Calculated properties

With PBEsol, we obtain for MnCoPt2 (Pmmm) (ε_[100] = -1.2%, uniaxial) a density of electronic states g(E) within roughly 0.4 eV on either side of the Fermi level of 1.003 states/eV per atom, a highest spin magnetic moment among all atomic sites of 3.306 μ_B, a strain energy Es of 2.120 meV/atom and an axial stress under uniaxial loading (tensile positive) of -4.210 GPa.
With r2SCAN, we obtain for W2TeCrO12 (Pmmm) (at the lattice parameters of W2TeMoO12) (remark: doubtful) a density of electronic states g(E) within roughly 0.4 eV on either side of the Fermi level of 0.266 states/eV per atom.
With PBE, we obtain for SrHfMo2P6 (Pma2) (+1.5% (001) biaxial strain, out-of-plane dimension fixed) a density of electronic states g(E) within roughly 0.4 eV on either side of the Fermi level of 0.418 states/eV per atom.
Calculations on ZnFe2S4 (Fd-3m) with PBEsol (remark: doubtful) yield a density of electronic states g(E) within roughly 0.4 eV on either side of the Fermi level of 0.785 states/eV per atom and an electron spin polarization in an energy window around EF of -78.45 %.
With PBE, we obtain for InWO3 (Pm-3m) (initially R3c) (remark: doubtful) a density of electronic states g(E) within roughly 0.4 eV on either side of the Fermi level of 0.260 states/eV per atom.
Calculations on PbSi5C5Sn (Pm) with PBE yield a density of electronic states g(E) within roughly 0.4 eV on either side of the Fermi level of 0.183 states/eV per atom.
With LDA, we obtain for TiCo6Si6 (P6/mmm) a density of electronic states g(E) within roughly 0.4 eV on either side of the Fermi level of 0.649 states/eV per atom and a highest spin magnetic moment among all atomic sites of 0.000 μ_B.
Calculations on PtNiSi4 (R-3m) with PBEsol yield a density of electronic states g(E) within roughly 0.4 eV on either side of the Fermi level of 0.273 states/eV per atom.
With PBE, we obtain for Be12Co (I4/mmm) a density of electronic states g(E) within roughly 0.4 eV on either side of the Fermi level of 0.164 states/eV per atom.
Calculations on Ti4CoAl7 (Imm2) (biaxial ε∥ = -4.5%, (001) plane) with PBE yield a density of electronic states g(E) within roughly 0.4 eV on either side of the Fermi level of 0.564 states/eV per atom, a strain energy Es of 51.42 meV/atom and an average in-plane stress (σxx + σyy)/2 (tensile > 0) of -13.11 GPa.
Calculations on SnVS4 (P-3m1) with r2SCAN+rVV10 yield a density of electronic states g(E) within roughly 0.4 eV on either side of the Fermi level of 0.249 states/eV per atom, an electron spin polarization in an energy window around EF of 29.27 % and a highest spin magnetic moment among all atomic sites of 1.240 μ_B.
With PBE, we obtain for HfSi5C4Ge2 (Pmm2) (biaxial ε∥ = +0.8%, (100) plane) a density of electronic states g(E) within roughly 0.4 eV on either side of the Fermi level of 0.186 states/eV per atom, a strain energy Es of 1.666 meV/atom and an average in-plane stress (σxx + σyy)/2 (tensile > 0) of 2.237 GPa.